Calculated properties

When Ta3Nb3V2N8 (P3m1) (-3% uniaxial strain along [11-20]) is calculated with GGA-PBE, the N(E) within ~0.4 eV of E_F is 0.119 states/eV per atom.

When a 2D form of ordered MoS1.5Te0.5 (under an in-plane biaxial strain of +3%) is calculated with GGA-PBE, the EA is 4.4 eV.

When K2VNbO6 (P4/mmm, no. 123) is calculated with SevenNet-0 (machine-learned potential), the bulk elastic modulus is 172 GPa.

When InAlO3 (R32, no. 155) is calculated with SevenNet-0 (machine-learned potential), the stiffness matrix element C44 is 68.55 GPa.